DFT results

Task: estimate the r2SCAN+rVV10 result for Br3KV [P6_3/mmc].
Answer: density 3.85 g/cm^3, decomposition energy (negative if stable) 8 meV per atom and cohesive energy 3.62 eV atom⁻¹

Task: estimate the r2SCAN+rVV10 result for Cl9Rb3Th2 [R-3c].
Answer: density 4.06 g/cm^3, decomposition energy (negative if stable) 109 meV per atom and cohesive energy 4.26 eV atom⁻¹